First-principles data

CuAu-ordered Al₀.₅Ga₀.₅N (P4̄m2) was studied in PBEsol+D3(BJ) (remark: doubtful: it includes the strain energy of another functional's geometry), where its ΔE_mix vs. F4̄3m AlN and F4̄3m GaN equals 1.835 meV/atom.